{"compound": "La6MgCo3", "space_group": "Cmc21, no. 36", "method": "DFT (r2SCAN)", "magnetic moment [μB/atom]": 0.00}
{"compound": "Mg2CrPt9", "space_group": "P4/mmm, no. 123", "method": "DFT (r2SCAN)", "magnetic moment [μB/atom]": 0.00}